1. GdBiO4 (space group C2/c): r²SCAN elastic stiffness C46 -1.3 GPa
2. C15H23NO5 (space group P1, #1): r²SCAN+rVV10 elastic stiffness C11 26.7 GPa, elastic stiffness C12 11.4 GPa, elastic stiffness C13 9.4 GPa, elastic stiffness C22 22.1 GPa, elastic stiffness C23 10.6 GPa, elastic stiffness C33 21.8 GPa
3. Cu1 O9 Sb2 Sr3 (space group C2/m, #12): r²SCAN (remark: elastically unstable) elastic stiffness C46 69.5 GPa
4. Al7 Au3 La1 (space group R-3c, #167): r²SCAN elastic stiffness C11 181 GPa, elastic stiffness C12 73.2 GPa, elastic stiffness C13 53.8 GPa, elastic stiffness C33 247 GPa, elastic stiffness C44 81.4 GPa, elastic stiffness C14 -1.9 GPa